DFT results

β-Ga2O3, Nb on the Ga site (Nb_Ga), on the octahedral Ga site, q = +1, 1 unpaired e⁻ by HSE06 -> minimum principal value of the onsite force-constant tensor Φii of the niobium atom 21.8 eV/Å², on-site force constant of Nb along the intermediate principal axis 26.3 eV/Å², maximum principal value of the onsite force-constant tensor Φii of the niobium atom 33.6 eV/Å²